Calculated properties

alpha-aluminum(III) oxide (space group R-3c), O-site N next to O-site N (N_O–N_O), charge +2, spin 1, about C1 symmetry, nucleus: Al with 4 O at 1.74 to 2.08 Å and 2 N at 1.94 to 2.08 Å, 1.94 Å from the atom with the most spin by r²SCAN on HSE06 geometries (remark: the isotropic part lacks core polarization) → ²⁷Al isotropic hyperfine coupling constant -3.77 MHz, ²⁷Al dipolar hyperfine coupling b (A∥ = a_iso + 2b) 2.70 MHz